Calculated properties

According to r2SCAN+U, cubic Li4Cu3AcF12 in Im-3 has a mean Bader basin volume (Li) of 2.8 Å³, a mean Bader basin volume (Cu) of 11.0 Å³, a mean Bader basin volume (Ac) of 18.4 Å³ and a mean Bader basin volume (F) of 12.4 Å³.

According to r²SCAN, tetragonal CaNi2As2 in P4/nmm has a mean Bader basin volume (Ca) of 12.9 Å³, a mean Bader basin volume (Ni) of 13.8 Å³ and a mean Bader basin volume (As) of 20.2 Å³.

At the r²SCAN level, orthorhombic BaPd in Cmcm shows a mean Bader basin volume (Ba) of 29.4 Å³ and a mean Bader basin volume (Pd) of 31.9 Å³.

At the r²SCAN level, monoclinic Pb4VO5(BO3) in P2_1/c shows a mean Bader basin volume (Pb) of 22.8 Å³, a mean Bader basin volume (V) of 7.5 Å³, a mean Bader basin volume (B) of 1.7 Å³ and a mean Bader basin volume (O) of 15.3 Å³.